First-principles data

compound & symmetry & measured & method & remark & ΔH$_f$ [eV per atom] \\
\hline
S$_8$Sn$_3$Ti & R$\bar{3}$m & - & PET-OMat-S (machine-learned potential) & - & -0.6 \\
F$_2$GeO$_4$V$_2$ & Pnma & - & r2SCAN & - & -2.6 \\
AlInN$_4$Y$_2$ & P2/m & - & PBE & doubtful: it includes the strain energy of another functional's geometry & -0.9 \\
GeSi$_5$Sn$_2$ & R3m & - & PET-OMat-S (machine-learned potential) & - & 0.1 \\
Ru$_3$Si & Fm$\bar{3}$m & - & PET-OMat-S (machine-learned potential) & - & 0.1 \\
Ta5Nb3C8 & R3m & - & PBE & - & -0.6 \\
Ni$_5$S$_8$ & C2/m & - & PBE & - & -0.3 \\
BrI$_2$In$_3$ & P$\bar{6}$m2 & - & PBEsol & doubtful: it includes the strain energy of another functional's geometry & -0.6 \\
AgLaSeTe & R3m & - & PBE+D3(BJ) & doubtful: the cell's symmetry or starting geometry may have kept it from a lower structure & -1.1 \\
Mo4InSe8 & F-43m & - & PW91 & doubtful: it includes the strain energy of another functional's geometry & -0.6 \\
S$_2$Se$_2$SnTa & P3m1 & - & PBE+D3(BJ) & - & -0.6 \\
LaMn$_3$Si$_2$ & P6/mmm & - & PBEsol & - & -0.4 \\
CN$_4$Zr$_5$ & I4/m & - & revTPSS & doubtful: it includes the strain energy of another functional's geometry & -1.7 \\
18H-carborundum & - & SiC (cubic, beta, F-43m): formation enthalpy -65.3 kJ/mol (298.15 K) & PBE & doubtful: it includes the strain energy of another functional's geometry & -0.2 \\
BiI & P63/mmc & BiI (C2/m): formation enthalpy -13.33 kcal/mol, or -0.289 eV/atom (298 K) & PET-OMAD-S (machine-learned potential) & doubtful: it includes the strain energy of another functional's geometry & 0.3 \\
SnGeO4 & P21212 & - & PBE & - & -1.6 \\
InSeTeTl & Ima2 & - & RPBE & doubtful: it includes the strain energy of another functional's geometry & -0.4 \\
Br$_4$CHg$_4$ & I4/mmm & - & PBE & - & 0.3 \\
MoN$_2$Ta & Pnnm & - & PBE & - & -0.7 \\
BaSrRu2O6 & Fm-3m & - & PBEsol & - & -1.9 \\
Cu$_7$InO$_4$ & C2/m & - & optB86b-vdW & doubtful: it includes the strain energy of another functional's geometry & -0.5 \\
BaBVO5 & P3221 & - & PBE+U & - & -2.9 \\
NbO$_6$Pb$_2$Sb & Pmm2 & - & PBEsol & - & -1.7 \\
CoCu$_3$ & P4/mmm & - & r2SCAN & doubtful: it includes the strain energy of another functional's geometry & 0.2 \\
CuIInP & I2$_1$2$_1$2$_1$ & - & PBE & doubtful: it includes the strain energy of another functional's geometry & -0.2 \\
C$_2$HfTi & P4/mmm & - & PBEsol & - & -0.9 \\
Bi$_2$Ni$_2$S$_3$Se$_3$ & R3 & - & r2SCAN & doubtful: it includes the strain energy of another functional's geometry & -0.3 \\
Ag2ClI & Amm2 & - & rVV10 & - & -0.5 \\
LiNbO3-type zinc tin trioxide & - & - & PBEsol & doubtful & -1.6 \\
Ge$_7$Si & Amm2 & - & PBEsol & - & 0.0 \\
Mo$_4$S$_2$Se$_3$Te$_3$ & Pm & - & PBE+D3(BJ) & - & -0.5 \\
Al$_3$Ga$_5$N$_8$ & P3m1 & - & r²SCAN+SOC & - & -1.0 \\